DFT results

Na2ZnBr4 (Pnma), -2.25% biaxial strain in the (001) plane, other dimensions held by r2SCAN => mean nearest-neighbour distance 2.543 Å, minimum first-shell distance around Na 2.873 Å, longest Na bond length in the first coordination shell 2.954 Å
Sc2InN3 (P-3m1), on the lattice of Sc2GaN3 by PBEsol => mean nearest-neighbour distance 2.176 Å, mean distance d_avg of the 6 nearest atoms from the In site 2.236 Å
PbCdTi2 (Pmmm, No. 47), (001) in-plane biaxial strain of +1.5%, no out-of-plane cell relaxation by PBE => mean nearest-neighbour distance 2.979 Å, minimum first-shell distance around Pb 3.044 Å, longest Pb bond length in the first coordination shell 3.131 Å
AlAu4Ag (P-6m2, No. 187), fixed AgAu4In cell by PBEsol => mean nearest-neighbour distance 2.738 Å, mean distance d_avg of the 11 nearest atoms from the Al site 2.913 Å
Al5CuW2 (P4/mmm, No. 123), (110) in-plane biaxial strain of +1.6%, no out-of-plane cell relaxation by PBE => mean nearest-neighbour distance 2.674 Å, minimum first-shell distance around W 2.674 Å, longest W bond length in the first coordination shell 2.904 Å
Cd5MgS3Se3 (P3m1, No. 156), (0001) in-plane biaxial strain of -1.5%, no out-of-plane cell relaxation by PBE => mean nearest-neighbour distance 2.550 Å, minimum first-shell distance around S 2.446 Å, longest S bond length in the first coordination shell 2.565 Å
ordered In1.5Al0.5NSb (Pmm2, No. 25), ε = -2.4% along [010], all other strain components zero by PBEsol => mean nearest-neighbour distance 2.250 Å, minimum first-shell distance around Sb 2.670 Å, longest Sb bond length in the first coordination shell 3.299 Å
tetragonal TiBaO3, fixed PbTiO3 cell by PBEsol => mean nearest-neighbour distance 2.059 Å, mean distance d_avg of the 8 nearest atoms from the Ba site 2.756 Å
LaNaO2 (R-3m), on the lattice of LaCuO2 by PBEsol => mean nearest-neighbour distance 2.055 Å, mean distance d_avg of the 2 nearest atoms from the Na site 1.950 Å
InTe2 (P-3m1), +2% biaxial strain in the (001) plane, other dimensions held by PBE => mean nearest-neighbour distance 3.059 Å, minimum first-shell distance around In 3.059 Å, longest In bond length in the first coordination shell 3.059 Å
MnSr2S4 (I4/mmm, No. 139), (001) in-plane biaxial strain of +3.6%, no out-of-plane cell relaxation by PBEsol => mean nearest-neighbour distance 2.530 Å, minimum first-shell distance around Sr 2.964 Å, longest Sr bond length in the first coordination shell 3.339 Å
P, 2D sheet by PBEsol => mean nearest-neighbour distance 2.213 Å, z_max − z_min of the atomic positions 2.113 Å, length of lattice vector a 3.284 Å, lattice constant b 4.436 Å, mean distance d_avg of the 3 nearest atoms from the P site 2.221 Å